First-principles data

TiMo2TaSi4 (space group Pmm2), uniaxial strain ε = -1.5% along [010]; r2SCAN meta-GGA; D(E) averaged from about 0.2 eV below to about 0.2 eV above E_F: 0.459 states/eV per atom; E_strained − E_unstrained: 2.831 meV per atom; uniaxial stress (+ tensile, − compressive): -3.499 GPa
Ca4La4IrRu (space group I4/mmm), (001) plane strained biaxially by -0.5%; r2SCAN meta-GGA; out-of-plane strain ε_⊥ for the (001) orientation: 0.370 %
In4Al2NP5 (space group Pm); DFT (PBEsol); volume: 22 A^3/atom
Ta2O5 (space group Cmmm), +1.5% shear strain between [001] and [100]; r2SCAN meta-GGA (remark: without LO-TO splitting); highest phonon wavenumber at q = 0 (without LO–TO splitting): 859 cm^-1